{"compound": "anatase TiO2 (101) (bulk I41/amd, free-standing slab, 4 cation layers)", "system": "2×1 slab model with a 39 Å² cross section, 2 HCl added to each of its two faces", "method": "one-shot HSE06 on r2SCAN+rVV10 orbitals and geometries", "remark": "not checked against measurements; sensitive to the arrangement of H; one-shot gaps come out too wide in this compound; the k-mesh can miss a band edge", "mean electron affinity χ of the two faces, referenced to the bulk conduction band minimum [eV]": 5.10}
{"compound": "a free-standing (101) film of 8 cation layers cut from polar orthorhombic (Pca21) HfO2", "system": "polar axis c, with 2 × (O replaced by 2 F) on each face per 36 Å² cell", "method": "one-shot HSE06 on r2SCAN+rVV10 orbitals and geometries", "remark": "not checked against measurements; it may have no barrier to the lower form; only metastable; the k-mesh can miss a band edge", "electron affinity E_vac − EC (bulk EC, surface with positive bound polarization charge) [eV]": 2.98, "E_vac − E_CBM(bulk) at the negative polar face [eV]": 4.62}
{"compound": "slab model of the orthorhombic Pca21 ZrO2 (111) surface (free-standing, 10 cation layers)", "system": "polar along c, each face carrying 4 H2O per 46 Å² cell, with 1 H⁺ fewer on the positive face and 1 more on the negative face", "method": "r2SCAN+rVV10", "remark": "not checked against measurements; some molecules are loosely bound and turn easily; sensitive to the arrangement of H; the k-mesh can miss a band edge", "electron affinity E_vac − EC (bulk EC, surface with positive bound polarization charge) [eV]": 1.96, "E_vac − E_CBM(bulk) at the negative polar face [eV]": 0.92}
{"compound": "a free-standing (100) film of 8 cation layers cut from α-PbO2-type (Pbcn) SnO2", "system": "indexed on a 4.7 × 5.7 × 5.2 Å cell, bare", "method": "one-shot HSE06 on r2SCAN+rVV10 orbitals and geometries", "remark": "not checked against measurements; a one-shot gap may be too wide; the k-mesh can miss a band edge", "mean electron affinity χ of the two faces, referenced to the bulk conduction band minimum [eV]": 6.58}
{"compound": "free-standing (101) slab of nonpolar orthorhombic (Pbcn) Hf0.5Zr0.5O2 with 7 cation layers", "system": "hkl relative to a 4.9 Å × 5.7 Å × 5.2 Å cell, alternating Hf and Zr cation planes, unpassivated", "method": "HSE06 on r2SCAN+rVV10 geometries", "remark": "not checked against measurements; the k-mesh can miss a band edge", "mean electron affinity χ of the two faces, referenced to the bulk conduction band minimum [eV]": 1.57}
{"compound": "substrate-free alpha-Al2O3 film (R-3c corundum) with (11-20) orientation and 6 layers of cations", "system": "NH3 adsorbed on both surfaces at 1 per 36 Å² each, indexed to lattice parameters 4.8, 4.8 and 13.0 Å", "method": "r2SCAN+rVV10", "remark": "not checked against measurements; sensitive to the arrangement of H; the k-mesh can miss a band edge", "mean electron affinity χ of the two faces, referenced to the bulk conduction band minimum [eV]": -0.49}